{"formula": "FeCoPtNi", "sg": "Pmmm", "case": "+0.5% biaxial strain in the (001) plane", "xc": "DFT-PBEsol", "density of states within about 0.2 eV of the Fermi level [states/eV per atom]": 0.764, "spin polarisation near the Fermi level [%]": -41.18, "largest spin moment on one atom [μB]": 2.854, "energy relative to the unstrained cell [meV/atom]": 0.618, "mean in-plane stress, positive in tension [GPa]": 1.652}
{"formula": "Ba5Sn", "sg": "P4/mmm", "xc": "DFT-HSE06", "density of states within about 0.2 eV of the Fermi level [states/eV per atom]": 0.955}
{"formula": "LaSc4Ga5", "sg": "P4/mmm", "xc": "DFT-r2SCAN", "density of states within about 0.2 eV of the Fermi level [states/eV per atom]": 0.438}
{"formula": "Au5Li", "sg": "P-62m", "xc": "TM", "density of states within about 0.2 eV of the Fermi level [states/eV per atom]": 0.283}